Formula & System & Functional & Remark & IIR per cell (E ⊥ surface) [km/mol] \\
\hline
clean Si(111)-2×2 with adatoms & band of the rock of GeH3 bonded to Si (2 modes per cell) at the reacting site after the step GeH4(g) → GeH3* + H* (at an adatom and the nearest rest atom (bare Si and bare Si)), slab model with a cell area of 1.5 nm² & DFT-PBEsol & not checked against measurements; the product may have lower forms & 0.0 \\